Simulation summary

Task: estimate the DFT (r2SCAN) result for the (041) facet of LaNi4Ru (No. 65).
Answer: surface energy per unit area 1.9 J/m2

Task: estimate the DFT (PBEsol) result for the (110) facet of La2Pt2O7 (No. 227) (remark: may be polar).
Answer: surface energy per unit area 1.3 J/m2